At the r2SCAN+rVV10 level, YbPd (110) on a cubic CdSe (110) substrate (remark: this method failed a lab check: work of separation) shows a work of separation (WoS) of 1.44 J m⁻².
According to r2SCAN+rVV10, Cmcm NbB(010) on Pm-3m LaZn(110) has a work of separation (WoS) of 3.26 J m⁻², a minimum distance across the interface d_min of 2.60 Å and a work function of the film minus that of the substrate of 1.23 eV.
According to r2SCAN+rVV10, P4/nmm LaOF(100) on P-4m2 AlInAs2(100) [zincblende (110)] has a work of separation (WoS) of 1.85 J m⁻², a minimum distance across the interface d_min of 1.77 Å and an interface dipole potential step ΔV of -2.66 eV.
At the r2SCAN+rVV10 level, AlF3 (10-14) on a cubic PbTiO3 (110) substrate shows a work of separation (WoS) of 1.17 J m⁻², a minimum distance across the interface d_min of 1.77 Å and an interface dipole potential step ΔV of 4.73 eV.
According to r2SCAN+rVV10, RuS2 (100) on a tetragonal ZrO2 (001) substrate has a work of separation (WoS) of 0.959 J m⁻², a minimum distance across the interface d_min of 2.13 Å and an interface dipole potential step ΔV of -0.386 eV.
At the r2SCAN+rVV10 level, Pt (110) on a TlBr (110) substrate (remark: this method failed a lab check: work of separation) shows a work of separation (WoS) of 1.50 J m⁻².
According to r2SCAN+rVV10, Bi4Se3 (0001) on a bcc W (110) substrate, fit 3 has a work of separation (WoS) of 2.52 J m⁻², a minimum distance across the interface d_min of 2.49 Å and a work function of the film minus that of the substrate of 0.150 eV.
At the r2SCAN+rVV10 level, K2O (110) on a perovskite CaSnO3 (100) substrate shows a work of separation (WoS) of 1.24 J m⁻², a minimum distance across the interface d_min of 2.03 Å and an interface dipole potential step ΔV of -1.80 eV.
At the r2SCAN+rVV10 level, P63/mmc Mg(0001) on Fm-3m K2Te(110), fit 3 (remark: this method failed a lab check: work of separation) shows a work of separation (WoS) of 0.410 J m⁻².
At the r2SCAN+rVV10 level, Sr3SnO (111) on a PtSe2 (0001) substrate shows a work of separation (WoS) of 1.45 J m⁻², a minimum distance across the interface d_min of 3.10 Å and a work function of the film minus that of the substrate of -2.03 eV.
According to r2SCAN+rVV10, BiOCl (001) on a Ge (100) substrate has a work of separation (WoS) of 0.408 J m⁻², a minimum distance across the interface d_min of 2.72 Å and an interface dipole potential step ΔV of -0.0213 eV.
At the r2SCAN+rVV10 level, WP2 (010) on an Al (100) substrate shows a work of separation (WoS) of 1.69 J m⁻², a minimum distance across the interface d_min of 2.35 Å and a work function of the film minus that of the substrate of 0.732 eV.
According to r2SCAN+rVV10, P4/nmm ThOS(001) on P4mm BaTiO3(100) has a work of separation (WoS) of 0.926 J m⁻², a minimum distance across the interface d_min of 2.58 Å and an interface dipole potential step ΔV of -0.711 eV.
At the r2SCAN+rVV10 level, Fm-3m YH2(110) on I4/mmm ZrAl3(001) shows a work of separation (WoS) of 1.52 J m⁻², a minimum distance across the interface d_min of 2.18 Å and a work function of the film minus that of the substrate of -2.50 eV.
At the r2SCAN+rVV10 level, NdZn (110) on a Mo3Ga (110) substrate shows a work of separation (WoS) of 3.61 J m⁻², a minimum distance across the interface d_min of 2.61 Å and a work function of the film minus that of the substrate of -0.975 eV.
At the r2SCAN+rVV10 level, F-43m SiGe(110) on P6322 CaTa4O11(11-20) shows a work of separation (WoS) of 1.16 J m⁻², a minimum distance across the interface d_min of 1.64 Å and an interface dipole potential step ΔV of -0.601 eV.
According to r2SCAN+rVV10, TaB2 (10-11) on a SrNb4O6 (001) substrate has a work of separation (WoS) of 1.37 J m⁻², a minimum distance across the interface d_min of 2.34 Å and a work function of the film minus that of the substrate of 1.50 eV.
At the r2SCAN+rVV10 level, Tc (0001) on an In (101) substrate, fit 4 shows a work of separation (WoS) of 2.80 J m⁻², a minimum distance across the interface d_min of 2.72 Å and a work function of the film minus that of the substrate of 0.751 eV.
According to r2SCAN+rVV10, TiRe (100) on a ZnIn2Te4 (001) substrate, fit 2 (remark: this method failed a lab check: work of separation) has a work of separation (WoS) of 2.77 J m⁻².
At the r2SCAN+rVV10 level, NaO (0001) on a MgCl2 (0001) substrate shows a work of separation (WoS) of 0.0775 J m⁻², a minimum distance across the interface d_min of 2.94 Å and an interface dipole potential step ΔV of 0.854 eV.
According to r2SCAN+rVV10, Cu (100) on a V2C (111) substrate, fit 4 has a work of separation (WoS) of 3.46 J m⁻², a minimum distance across the interface d_min of 2.06 Å and a work function of the film minus that of the substrate of 0.838 eV.
According to r2SCAN+rVV10, Fm-3m Ir(111) on P-3m1 CaI2(0001) (remark: this method failed a lab check: work of separation) has a work of separation (WoS) of 0.378 J m⁻².
At the r2SCAN+rVV10 level, Fm-3m Na2O(111) on P21/m Bi2In4S9(101) shows a work of separation (WoS) of 0.681 J m⁻², a minimum distance across the interface d_min of 2.11 Å and an interface dipole potential step ΔV of -0.768 eV.
According to r2SCAN+rVV10, Fm-3m MgSe(100) on I41/a BaWO4(001) has a work of separation (WoS) of 1.05 J m⁻², a minimum distance across the interface d_min of 2.07 Å and an interface dipole potential step ΔV of 0.821 eV.